Computed values

According to HSE06 (partly with r2SCAN force constants) + T-matrix, the Zn_i defect in wurtzite aluminium nitride (charge state +2) (remark: not checked against measurements; the defect's scattering is probably a little low; a charged defect's resonance can depend on the cell's size) has a lowest resonant phonon-scattering frequency (sharp or broad, from the scattering phase shifts) of 3.0 THz.